ThMg2Br6 (space group P3m1) by r2SCAN+rVV10 → energy of formation -1.69 eV per atom
Na2Ni3O6 (space group C2/m) by r2SCAN+U → density 4.63 g/cm³
AuRaH3 (space group P4/mbm) by r2SCAN → density 9.20 g/cm³, energy above competing phases 48 meV/atom, cohesive energy 2.72 eV/atom, states at Fermi level 0.12 per eV per atom
Ti2BeGe2 (space group P4/mbm) by r2SCAN → density 5.61 g/cm³, energy above competing phases 195 meV/atom, cohesive energy 4.54 eV/atom, states at Fermi level 0.56 per eV per atom
Mg4BaGeAs2 (space group P4/mmm) by Slack's formula on r2SCAN+rVV10's elastic constants → lattice thermal conductivity at 300 K by Slack's formula 2.9 W/(m K)
KCu3Te2 (space group C2/m) by r2SCAN+rVV10 → density 5.86 g/cm³, energy above competing phases 25 meV/atom, cohesive energy 3.44 eV/atom
FeGa3S6 (space group P1) by r2SCAN → volume 22.0 Å³ per atom
beta-MnS by r2SCAN+rVV10 → density 3.45 g/cm³, energy above competing phases -66 meV/atom, cohesive energy 4.37 eV/atom [expt.: density = 3.3 g/cm³ (β); MnS (Fm-3m): cohesive energy = 4.03 eV per atom]
MnSrTeO6 (space group P312) by r2SCAN → largest atomic moment 2.50 μB, magnetisation 0.00 T, lead of parallel spins over the best other order -3 meV per magnetic atom
MnS2O7 (space group C2) by HSE06 → calculated band gap 6.23 eV
AlNaK2As2 (space group Ibam) by GW (G₀W₀@r2SCAN) → calculated band gap 2.32 eV
SrSiTeO6 (space group P312) by r2SCAN → volume 12.8 Å³ per atom